{"formula": "monoclinic C9H14I6N2O4", "sg": "No. 4", "xc": "r2SCAN+D3(BJ)", "electron effective mass [m0]": 2.06}
{"formula": "trigonal Al2In2STe3", "sg": "No. 156", "case": "+1% (0001) biaxial strain", "xc": "N12", "electron effective mass [m0]": 0.17}
{"formula": "ZnSnHg4S2Se4", "sg": "Cm", "xc": "DFT (r2SCAN)", "electron effective mass [m0]": 0.30}
{"formula": "cubic CaF2", "sg": "No. 225", "case": "+1% axial strain along [111] at fixed cross-section", "xc": "hybrid DFT (HSE06)", "electron effective mass [m0]": 0.55}
{"formula": "SO2", "sg": "Aea2", "xc": "r2SCAN+D3(BJ)", "electron effective mass [m0]": 2.41}
{"formula": "cubic FeNaRb2Br6", "sg": "No. 225", "case": "with the lattice vectors of Cs2NaFeBr6", "xc": "mBEEF", "remark": "doubtful", "electron effective mass [m0]": 4.31}
{"formula": "trigonal FeAcLiH6", "sg": "No. 156", "case": "-1.5% strain applied along the [0001] axis", "xc": "hybrid DFT (HSE06)", "electron effective mass [m0]": 0.98}
{"formula": "hexagonal ZnSnS2", "sg": "No. 186", "xc": "MVS", "electron effective mass [m0]": 0.49}